First-principles data

1. hcp Co (space group P63/mmc), (10-10) surface, 8.6 Å film: PBEsol net magnetization 1.68 Bohr magnetons per atom
2. PbCdSSe (space group R3m), neutral S vacancy, 28-atom cell: r²SCAN+rVV10 mean radial displacement of the defect's first coordination shell (positive outward) -0.012 Å, max. displacement of host atoms 0.200 Å
3. Mg2GeSiN4 (space group Pc), neutral Ge-on-Mg antisite (site 2 of 2), 32-atom cell, from the pure elements: LAK (remark: doubtful: it includes the strain energy of another functional's geometry) formation energy E_f 5.04 eV
4. SnGeSeS, sheet: PBE0@PBE calculated energy gap 1.71 eV
5. MnSb (space group P6_3/mmc, hexagonal), (11-20) surface, 6.0 Å thick: PBEsol N(E) within ~0.2 eV of E_F 0.697 states/eV per atom, spin polarization near the Fermi level 17.37 %, maximum local spin moment 3.429 μB
6. ZrHf2S4Te2 (space group C2/m, monoclinic): PBE+D3(BJ) bulk modulus B_0 31 GPa
7. Pt2Ni (space group P-3m1), (0001) surface, 6.5 Å film: PBE N(E) within ~0.2 eV of E_F 1.338 states/eV per atom, spin polarization near the Fermi level -69.33 %, maximum local spin moment 1.000 μB
8. Ta2CN (space group Pmma, orthorhombic), substitutional oxygen on the nitrogen site (O_N), 1 out of 8: r2SCAN cell parameter a 5.781 Å, lattice parameter b 2.994 Å, c lattice constant 5.191 Å, mean distance between the dopant and its 6 nearest neighbours 2.301 Å, ΔV_atom/V_atom -0.037 %